ZnSnO2 (P4/nmm) was studied in r2SCAN, where its computed E_gap equals 0.19 eV.

Within PBEsol, GaNbS4 (R-3m) is found to have a computed E_gap of 0.00 eV.

CaBi2SnO6 (R-3) (+0.75% biaxial strain parallel to (0001)) was studied in PBE+D3(BJ), where its elastic strain energy equals 1.164 meV per atom and its average in-plane normal stress (+ tensile, − compressive) equals 1.593 GPa.

An ultrathin sheet of GeBiSbTe4 was studied in PBEsol (remark: doubtful), where its valence band maximum below the vacuum level equals 4.98 eV.

Sn2GeSiN4 (Cm) was studied in PET-OMat-S (machine-learned potential), where its V/N equals 13.7 Å^3/atom.

BaSrOSe (P4/mmm) (6 GPa) was studied in PBEsol, where its computed E_gap equals 1.43 eV.

LaGa3 (Pm-3m) was studied in MACE-MPA-0 (machine-learned potential), where its compression modulus equals 56 GPa.

Ir4Mn3Al (Im-3m) was studied in PBE, where its net magnetic moment μ equals 1.49 Bohr magnetons per atom.

Within PET-OMat-S (machine-learned potential), orthorhombic MnNiGe (Pnma) (+3.6% uniaxial strain along [010]) is found to have an elastic strain energy of 4.398 meV per atom and an applied uniaxial stress (σ > 0 for tension) of 3.080 GPa.

Within revTPSS, WGeSi (I4mm) (+3.38% shear strain between [100] and [001]) is found to have a computed E_gap of 0.00 eV.

WC-type MoP was studied in LDA, where its density of states within about 0.2 eV of the Fermi energy equals 0.391 states/eV per atom and its average electron speed at the Fermi level equals 6.212 10⁵ m/s.

TaNb2W3C5 (Cm) (-1% biaxial strain parallel to (010)) was studied in r2SCAN, where its density of states within about 0.4 eV of the Fermi energy equals 0.365 states/eV per atom, its elastic strain energy equals 4.219 meV per atom and its average in-plane normal stress (+ tensile, − compressive) equals -5.793 GPa.

Within PBE+D3(BJ), litharge (PbO) (remark: without LO-TO splitting) is found to have a top zone-centre optical mode of 399 cm-1.

Ga3AlSbAs3 (Pm) was studied in MS2 (remark: doubtful: it includes the strain energy of another functional's geometry), where its heat of formation equals -0.33 eV atom⁻¹.

Within PBEsol, VNbO4 (Cmmm) (+1.6% biaxial strain parallel to (001)) is found to have a net magnetic moment μ of 0.29 Bohr magnetons per atom.

TiPtS4 (P2/m) was studied in PET-MAD-S 1.6+D3(BJ) (machine-learned potential), where its G_VRH equals 24.46 GPa, its VRH Young's modulus equals 60.74 GPa and its isotropic Poisson ratio (VRH) equals 0.242.